Relaxed structures from a DFT study of interstitial C near the interface of nitrided SiO2 on the polar faces of 4H-SiC

They can include metastable forms and reference structures, such as a clean host or a free molecule. Learned potentials proposed many of the starting structures, and made any amorphous part.

A periodic cell (C84H3N13O62Si122, net moment 2 μB), relaxed in HSE06:
284
Lattice="11.0972 0 0 -0.4268 11.089 0 -0.4669 -0.38 26.8402" pbc="T T T"
C 7.992 0.718 0.552
C 2.037 2.086 0.709
C 6.345 6.53 0.743
C 3.292 7.307 0.685
C 0.207 7.963 0.674
C 10.135 2.956 0.808
N 5.014 1.406 0.922
C 1.219 5.08 0.873
N 8.37 8.8 0.885
N 5.411 9.584 0.867
N 2.455 10.271 0.937
N 10.546 10.988 0.896
N 7.103 3.629 0.984
N 4.2 4.307 0.985
N 9.254 5.841 1.02
Si 1.582 0.35 1.345
Si 9.734 1.149 1.315
Si 5.037 7.866 1.27
Si 1.996 8.569 1.321
Si 10.042 9.303 1.284
Si 7.106 10.022 1.26
Si 6.688 1.924 1.356
Si 3.766 2.612 1.367
Si 0.771 3.353 1.43
Si 8.782 4.154 1.443
Si 5.848 4.797 1.445
Si 2.951 5.537 1.433
Si 8.049 7.093 1.409
Si 4.147 10.786 1.35
Si -0.156 6.269 1.473
C 1.582 0.415 3.224
C 9.686 1.148 3.216
C 6.717 1.877 3.244
C 5.009 7.78 3.174
C 1.998 8.522 3.218
C 10.116 9.252 3.185
C 7.132 10.043 3.188
C 4.154 10.767 3.225
C 3.718 2.612 3.262
C 0.75 3.357 3.295
C 8.837 4.105 3.308
C 5.861 4.845 3.31
C 2.887 5.583 3.3
C -0.116 6.308 3.323
C 7.983 7.072 3.285
Si 3.746 9.034 3.802
Si 0.703 9.782 3.813
Si 8.841 10.499 3.847
Si 6.286 0.161 3.872
Si 3.291 0.887 3.879
Si 0.301 1.629 3.879
Si 8.414 2.368 3.892
Si 5.432 3.106 3.902
Si 2.457 3.848 3.918
Si 10.552 4.581 3.928
Si 7.561 5.344 3.929
Si 4.587 6.081 3.907
Si 1.594 6.803 3.904
Si 9.693 7.557 3.905
Si 6.701 8.311 3.863
C 3.774 9.042 5.672
C 0.689 9.801 5.675
C 6.294 0.159 5.77
C 3.294 0.887 5.777
C 0.296 1.637 5.768
C 8.421 2.363 5.783
C 5.437 3.105 5.791
C 2.448 3.853 5.802
C 10.553 4.593 5.806
C 7.56 5.334 5.809
C 4.582 6.075 5.797
C 1.595 6.829 5.808
C 9.688 7.552 5.794
C 6.691 8.288 5.778
C 8.841 10.484 5.759
Si 2.034 8.62 6.176
Si 1.573 0.404 6.375
Si 9.694 1.116 6.392
Si 6.718 1.874 6.413
Si 3.731 2.611 6.409
Si 0.734 3.357 6.41
Si 8.837 4.093 6.407
Si 5.854 4.833 6.426
Si 2.883 5.581 6.429
Si -0.131 6.328 6.423
Si 7.978 7.059 6.422
Si 4.979 7.796 6.415
Si 10.134 9.264 6.407
Si 7.131 10.005 6.404
Si 4.165 10.752 6.388
C 2.134 9.008 7.906
C 1.555 0.46 8.262
C 9.692 1.09 8.274
C 6.727 1.875 8.303
C 3.745 2.584 8.288
C 0.722 3.359 8.294
C 8.813 4.065 8.279
C 5.85 4.817 8.318
C 2.895 5.474 8.307
C -0.202 6.248 8.298
C 7.972 7.041 8.319
C 4.954 7.769 8.326
C 10.143 9.24 8.321
C 7.121 9.987 8.301
C 4.213 10.787 8.294
C 1.876 8.018 8.818
Si -0.106 -0.112 8.943
Si 7.988 0.623 8.933
Si 5.037 1.387 8.936
Si 2.023 2.128 8.885
Si 10.089 2.827 8.868
Si 7.133 3.587 8.939
Si 1.15 5.093 8.908
Si 9.227 5.761 8.941
Si 8.406 8.772 8.944
Si 2.485 10.451 8.912
Si 4.159 4.277 8.955
Si 6.268 6.545 8.952
Si 5.408 9.489 8.956
Si 3.367 7.084 9.111
Si 0.119 7.891 9.104
C 2.042 2.061 10.747
C 10.082 2.821 10.719
C -0.114 -0.117 10.849
C 7.983 0.619 10.831
C 4.993 1.349 10.831
C 7.133 3.579 10.834
C 1.163 5.105 10.775
C 9.255 5.772 10.847
C 8.399 8.769 10.841
C 2.418 10.217 10.818
C 4.15 4.297 10.868
C 6.278 6.528 10.851
C 5.404 9.461 10.857
C 3.33 7.193 10.981
C 0.193 7.974 10.978
Si 0.727 3.325 11.156
Si 9.704 1.128 11.44
Si 6.695 1.857 11.444
Si 8.856 4.04 11.448
Si 7.988 7.032 11.447
Si 1.972 8.457 11.443
Si 1.586 0.378 11.496
Si 3.704 2.576 11.468
Si 5.864 4.803 11.489
Si 2.849 5.489 11.549
Si -0.149 6.233 11.549
Si 5.01 7.727 11.549
Si 10.083 9.274 11.525
Si 7.107 9.988 11.46
Si 4.132 10.707 11.456
C 0.728 3.312 12.881
C 9.718 1.156 13.339
C 6.675 1.869 13.311
C 7.997 7.047 13.312
C 7.101 9.999 13.347
C 4.125 10.695 13.345
C 3.682 2.591 13.375
C 8.897 4.03 13.364
C 5.903 4.817 13.403
C 1.961 8.469 13.356
C 10.092 9.309 13.419
C 1.587 0.397 13.482
C 2.82 5.465 13.472
C -0.14 6.216 13.486
C 4.981 7.71 13.457
Si 6.242 0.148 13.945
Si 0.351 1.814 13.892
Si 8.397 2.342 13.927
Si 2.202 3.704 13.909
Si -0.381 4.35 13.924
Si 7.664 5.317 13.931
Si 3.673 8.967 13.928
Si 3.326 0.869 14.002
Si 5.414 3.112 13.994
Si 9.673 7.568 13.974
Si 6.707 8.257 13.996
Si 8.789 10.547 13.963
Si 4.553 5.946 14.078
Si 1.563 6.716 14.093
Si 0.713 9.725 14.066
C 0.723 3.253 15.196
O 7.965 5.44 15.543
H 6.749 8.264 15.475
O 3.626 0.954 15.626
O 8.372 2.183 15.565
O 3.473 8.942 15.55
O 8.529 10.736 15.592
N 6.282 0.403 15.687
O 4.563 5.669 15.716
N 9.502 7.765 15.684
N 5.362 3.091 15.755
N 0.73 9.419 15.813
N 1.634 6.794 15.871
Si 7.899 0.752 16.194
Si 5.038 1.454 16.29
H 0.705 3.212 16.283
Si 2.123 8.438 16.291
Si 8.994 6.307 16.44
Si 5.017 4.482 16.745
O 10.367 5.436 16.706
Si -0.619 8.768 16.7
Si 0.614 6.255 17.183
O 6.13 5.155 17.725
O 0.03 7.679 17.727
O 7.891 0.873 17.771
O 3.923 3.924 17.845
O 8.226 6.752 17.759
O 2.577 8.45 17.818
O 9.781 9.691 17.829
O 4.885 1.503 17.905
Si 6.88 6.334 18.532
O 1.163 5.657 18.61
O 5.965 7.66 18.702
O 0.281 0.654 18.828
Si 3.992 2.578 18.756
O 2.507 1.991 18.968
Si 10.014 10.473 19.217
Si 7.616 0.374 19.27
O 6.027 10.328 19.314
Si 2.463 8.861 19.358
O 2.073 10.428 19.4
Si 1.716 0.745 19.576
Si 5.533 8.829 19.738
O 8.997 -0.256 19.769
O 7.443 5.803 19.942
Si 0.684 6.379 20.023
O 3.944 8.767 19.98
O 7.412 1.716 20.141
O 10.146 6.204 20.119
O 1.426 7.841 20.085
O 4.623 2.779 20.219
O -0.381 9.827 20.566
Si 8.812 5.505 20.75
O 8.929 3.877 20.85
O 6.211 8.46 21.148
O 1.403 0.884 21.172
Si 7.918 2.699 21.332
O 1.194 5.669 21.39
Si 5.131 2.61 21.738
Si 0.205 10.693 21.831
O 6.549 3.381 21.886
O 5.444 1.076 22.171
O 8.582 6.109 22.221
O 7.613 10.42 22.156
O 8.644 1.835 22.497
Si 6.616 9.209 22.502
O 3.994 3.127 22.744
O 10.525 0.058 22.78
O 1.263 9.934 22.797
Si 8.969 0.332 23.003
Si 1.299 5.787 22.992
O 5.339 9.819 23.27
O 2.348 6.926 23.444
O 7.357 8.156 23.428
Si 5.294 0.241 23.548
O 1.845 4.378 23.525
Si 7.741 6.604 23.484
O 6.404 5.712 23.67
O -0.085 6.122 23.743
O 3.735 0.218 23.881
Si 3.195 3.672 24.023
Si 2.037 10.371 24.157
O 8.616 0.019 24.567
O 4.588 7.325 24.684
O 6.146 0.879 24.789
O 4.204 4.692 24.766
Si 5.299 5.872 24.825
O 8.646 6.54 24.8
Si 2.993 7.532 24.785
O 2.558 9.061 24.922
O 1.517 0.154 25.125
O 2.655 2.551 25.055
Si 10.132 6.057 25.098
O -0.045 2.181 25.216
O 8.283 2.371 25.357
Si 7.608 0.875 25.518
O 9.983 4.481 25.477
Si 1.434 1.676 25.675
Si 9.742 2.923 25.831
O 2.542 6.721 26.124
O -0.292 7.151 26.125
O 6.119 5.874 26.209
H 0.793 4.707 26.624

A periodic cell (C84H3N13O62Si122, charge +1, net moment 1 μB), relaxed in HSE06:
284
Lattice="11.0972 0 0 -0.4268 11.089 0 -0.4669 -0.38 26.8402" pbc="T T T"
C 8.005 0.702 0.552
C 2.046 2.061 0.718
C 6.36 6.511 0.737
C 3.304 7.289 0.68
C 0.218 7.945 0.678
C 10.145 2.939 0.808
N 5.028 1.384 0.921
C 1.231 5.056 0.867
N 8.392 8.787 0.902
N 5.427 9.568 0.868
N 2.467 10.251 0.947
N 10.559 10.97 0.912
N 7.116 3.607 0.985
N 4.216 4.282 0.977
N 9.263 5.82 1.015
Si 9.744 1.135 1.313
Si 5.052 7.848 1.256
Si 2.008 8.551 1.32
Si 10.062 9.288 1.298
Si 7.122 10.01 1.256
Si 4.161 10.767 1.344
Si 1.593 0.326 1.357
Si 6.701 1.903 1.353
Si 3.778 2.589 1.358
Si 0.78 3.331 1.427
Si 8.793 4.134 1.438
Si 5.863 4.776 1.435
Si 2.967 5.511 1.413
Si 8.065 7.074 1.402
Si -0.148 6.245 1.458
C 9.698 1.133 3.221
C 6.728 1.858 3.247
C 5.028 7.761 3.168
C 2.017 8.495 3.228
C 10.143 9.239 3.217
C 7.147 10.03 3.19
C 4.166 10.748 3.224
C 1.593 0.381 3.251
C 3.731 2.588 3.257
C 0.759 3.334 3.297
C 8.848 4.087 3.308
C 5.875 4.825 3.304
C 2.905 5.553 3.282
C -0.109 6.285 3.309
C 8.001 7.054 3.28
Si 6.724 8.296 3.848
Si 3.769 9.014 3.788
Si 8.854 10.487 3.849
Si 6.295 0.143 3.872
Si 3.304 0.868 3.878
Si 0.31 1.607 3.883
Si 8.422 2.353 3.891
Si 5.443 3.088 3.895
Si 2.469 3.819 3.902
Si 10.562 4.563 3.923
Si 7.574 5.328 3.921
Si 4.603 6.059 3.89
Si 1.606 6.761 3.861
Si 9.709 7.537 3.902
Si 0.736 9.746 3.858
C 3.812 9.018 5.668
C 6.29 0.141 5.78
C 3.302 0.868 5.778
C 0.305 1.61 5.777
C 8.423 2.353 5.787
C 5.442 3.09 5.787
C 2.458 3.816 5.788
C 10.562 4.582 5.81
C 7.571 5.325 5.805
C 4.595 6.057 5.785
C 1.607 6.753 5.751
C 9.709 7.539 5.795
C 6.727 8.278 5.761
C 0.763 9.731 5.782
C 8.856 10.477 5.763
Si 2.12 8.494 6.138
Si 1.592 0.387 6.391
Si 9.695 1.111 6.395
Si 6.717 1.861 6.411
Si 3.74 2.59 6.403
Si 0.741 3.341 6.405
Si 8.844 4.086 6.404
Si 5.867 4.817 6.415
Si 2.897 5.53 6.395
Si -0.111 6.32 6.412
Si 8 7.047 6.414
Si 5.036 7.773 6.386
Si 10.134 9.251 6.42
Si 7.137 9.998 6.401
Si 4.153 10.731 6.388
C 2.388 8.17 7.928
C 1.528 0.475 8.273
C 9.668 1.115 8.277
C 6.699 1.859 8.304
C 3.735 2.572 8.286
C 0.715 3.378 8.291
C 8.825 4.092 8.279
C 5.856 4.809 8.309
C 2.899 5.447 8.283
C -0.12 6.342 8.309
C 8.001 7.044 8.314
C 5.05 7.753 8.293
C 10.055 9.288 8.324
C 7.085 10.001 8.3
C 4.098 10.71 8.304
C 1.615 8.868 8.721
Si 7.969 0.631 8.938
Si 4.999 1.356 8.938
Si 2.01 2.15 8.89
Si 10.082 2.845 8.871
Si 7.133 3.585 8.939
Si 1.159 5.107 8.91
Si 9.267 5.794 8.943
Si 6.312 6.523 8.945
Si -0.149 -0.076 8.953
Si 4.169 4.263 8.953
Si 3.446 7.065 8.954
Si 8.354 8.788 8.95
Si 5.388 9.486 8.956
Si 2.383 10.498 9.049
Si 0.054 8.012 9.134
C 10.069 2.837 10.719
C 7.969 0.634 10.834
C 4.978 1.365 10.834
C 2.027 2.085 10.753
C 7.125 3.595 10.831
C 1.145 5.119 10.768
C 9.252 5.795 10.845
C 6.261 6.542 10.838
C 3.258 7.261 10.828
C 8.38 8.787 10.844
C -0.128 -0.094 10.858
C 4.138 4.323 10.858
C 5.383 9.485 10.851
C 2.403 10.276 10.918
C 0.189 8.001 10.98
Si 0.71 3.344 11.162
Si 6.684 1.875 11.448
Si 7.972 7.049 11.449
Si 1.555 0.426 11.546
Si 9.686 1.15 11.451
Si 3.69 2.601 11.473
Si 8.846 4.059 11.451
Si 5.855 4.819 11.488
Si 2.827 5.531 11.502
Si 4.969 7.75 11.495
Si 1.949 8.499 11.474
Si 10.062 9.301 11.536
Si 7.09 10.006 11.468
Si 4.133 10.738 11.493
Si -0.159 6.251 11.555
C 0.709 3.332 12.884
C 9.704 1.176 13.346
C 6.662 1.888 13.314
C 7.981 7.063 13.308
C 7.084 10.015 13.35
C 3.669 2.614 13.376
C 8.884 4.051 13.364
C 5.891 4.834 13.396
C 2.808 5.502 13.43
C 4.946 7.72 13.407
C 1.95 8.484 13.36
C 10.08 9.328 13.423
C 4.12 10.717 13.37
C 1.567 0.426 13.512
C -0.153 6.24 13.482
Si 0.334 1.845 13.913
Si 8.382 2.363 13.936
Si 2.19 3.735 13.894
Si -0.395 4.377 13.928
Si 7.649 5.335 13.934
Si 3.663 8.982 13.929
Si 6.236 0.169 13.964
Si 3.316 0.895 14.021
Si 5.403 3.132 14
Si 9.655 7.588 13.981
Si 6.676 8.267 13.973
Si 8.773 10.566 13.971
Si 4.535 5.961 14.061
Si 1.55 6.732 14.095
Si 0.7 9.745 14.08
C 0.717 3.296 15.198
O 7.952 5.461 15.541
H 6.678 8.257 15.451
O 3.47 8.935 15.547
O 3.62 0.98 15.638
O 8.365 2.203 15.571
O 8.517 10.754 15.596
N 6.278 0.427 15.698
O 4.535 5.679 15.695
N 9.486 7.786 15.685
N 5.354 3.114 15.755
N 0.729 9.422 15.814
N 1.626 6.796 15.865
Si 7.895 0.773 16.209
Si 5.035 1.48 16.303
H 0.707 3.264 16.286
Si 2.122 8.436 16.299
Si 8.98 6.324 16.445
Si 5 4.505 16.744
O 10.354 5.45 16.694
Si -0.625 8.78 16.707
Si 0.604 6.258 17.183
O 6.115 5.186 17.709
O 0.027 7.685 17.721
O 7.89 0.887 17.783
O 3.914 3.94 17.845
O 8.216 6.77 17.762
O 2.582 8.438 17.82
O 9.786 9.71 17.829
O 4.889 1.529 17.913
Si 6.871 6.348 18.538
O 1.155 5.658 18.604
O 5.957 7.673 18.709
O 0.275 0.672 18.84
Si 3.989 2.598 18.767
O 2.509 1.998 18.974
Si 10.014 10.485 19.225
Si 7.613 0.381 19.283
O 6.021 10.338 19.322
Si 2.46 8.863 19.359
O 2.061 10.428 19.375
Si 1.718 0.75 19.578
Si 5.528 8.84 19.749
O 8.994 -0.257 19.774
O 7.441 5.797 19.935
Si 0.682 6.376 20.024
O 3.938 8.78 19.987
O 10.145 6.202 20.115
O 1.423 7.839 20.081
O 7.412 1.721 20.153
O 4.625 2.8 20.226
O -0.378 9.83 20.566
Si 8.81 5.506 20.749
O 8.929 3.88 20.859
O 1.422 0.876 21.177
O 6.209 8.463 21.154
Si 7.921 2.702 21.345
O 1.198 5.664 21.389
Si 5.134 2.612 21.745
Si 0.214 10.688 21.834
O 6.552 3.38 21.902
O 5.443 1.074 22.171
O 8.582 6.121 22.215
O 7.617 10.419 22.162
O 8.651 1.835 22.505
Si 6.62 9.209 22.508
O 10.534 0.057 22.782
O 3.995 3.119 22.754
O 1.268 9.923 22.799
Si 8.979 0.329 23.003
Si 1.306 5.78 22.991
O 5.341 9.818 23.276
O 2.363 6.913 23.444
O 7.356 8.155 23.439
Si 5.295 0.24 23.547
O 1.845 4.37 23.532
Si 7.742 6.604 23.483
O 6.406 5.709 23.666
O -0.076 6.122 23.743
O 3.737 0.215 23.887
Si 3.195 3.665 24.03
Si 2.045 10.359 24.157
O 8.628 0.015 24.57
O 4.597 7.315 24.711
O 6.151 0.875 24.792
O 4.205 4.685 24.775
Si 5.306 5.86 24.824
O 8.649 6.527 24.799
Si 3 7.522 24.785
O 2.567 9.052 24.925
O 1.524 0.136 25.133
O 2.657 2.546 25.07
Si 10.137 6.049 25.092
O -0.038 2.166 25.222
O 8.287 2.367 25.363
Si 7.614 0.869 25.511
O 9.997 4.473 25.48
Si 1.44 1.658 25.677
Si 9.75 2.914 25.826
O 2.535 6.714 26.125
O -0.292 7.142 26.13
O 6.137 5.849 26.206
H 0.799 4.676 26.617
